At the r²SCAN level, interstitial K at the Lomer edge dislocation in silicon (Si) (Fd$\bar{3}$m) (Burgers vector 1/2⟨110⟩, line along ⟨110⟩, glide plane (001), core structure: 5/7 ring, one defect per 15.4 Å of line) (remark: this method missed its lab check; the crystal between the cell's cores is strongly sheared) shows a binding energy to the dislocation (positive if they attract, Fermi level 0.21 eV above the valence band) of 3.63 eV and a binding energy to the dislocation (positive if they attract, Fermi level 0.54 eV above the valence band) of 3.63 eV.